First-principles data

According to LDA, CTe2 (P42/mnm) has an atomic volume of 30.4 Å3/atom.
At the PBEsol level, rhombohedral Au6Al (R-3) (under an applied pressure of 10 GPa) shows a density of states N(E) averaged over approximately E_F ± 0.2 eV of 0.300 states/eV per atom.
According to PBEsol, beta-berlinite (AlPO4) (+2% (0001) biaxial strain, out-of-plane dimension fixed) has a ΔE vs. the undeformed cell of 7.844 meV/atom and an average in-plane stress (tensile positive) of 4.658 GPa.
At the r²SCAN level, TaNb2TiCo8 (P3m1) (remark: doubtful) shows a net magnetization of 0.99 μB/atom.